DFT results

Q: What does r2SCAN+rVV10 give for α-PbO2-type tin dioxide in Pbcn?
A: The formation enthalpy is -1.94 eV per atom.
Experimentally, SnO2 (rutile, P42/mnm) has a formation enthalpy of -138.8 kcal/mol.

Q: What does r2SCAN+rVV10 give for Zn4Pd6Rh4CsAs4 in P4/mmm?
A: The cell volume per atom is 17.1 Å3/atom.

Q: What does DFT (r2SCAN) give for the (10-11) face of ordered Hf0.25Ti0.75N in P6_3/mmc?
A: The surface energy per unit area is 2.12 J/m².

Q: What does r2SCANh give for W6NbMnSr24N32 in P1?
A: The formation enthalpy is -1.06 eV per atom.

Task: estimate the HSE06+D3 result for GeAsS3F in C2/m.
Answer: calculated bandgap energy 2.94 eV

Q: What does r2SCAN+D4 give for Lu2Ge2Se5 in P-3m1?
A: The cell volume per atom is 25.1 Å3/atom.

Task: estimate the r2SCAN+rVV10 result for a neutral O vacancy (V_O) in AuBa3O4 in Cmmm.
Answer: change in total cell magnetization due to one vacancy 0.00 Bohr magnetons

Task: estimate the DFT (r2SCAN) result for Mo6MgCaS8 in P1.
Answer: formation enthalpy -1.08 eV per atom

Q: What does DFT (r2SCAN) give for Hf2Sc3NaN6 in P-3m1?
A: The mass per unit volume is 6.92 g/cc and the E_coh is 6.48 eV per atom.

Task: estimate the DFT (r2SCAN) result for Ti3Si in P6_3/mmc.
Answer: formation enthalpy -0.48 eV per atom

Task: estimate the DFT (r2SCAN) result for Ho5Pt4 in Pnma.
Answer: cell volume per atom 22.4 Å3/atom

Task: estimate the the study of adsorption in HSE06+D4 (starting from r2SCAN's structures) result for the (001) surface of TiO2(B) in C2/m (slab: large).
Answer: energy of adsorption of OH from the D4-corrected HSE06 hybrid functional 2.30 eV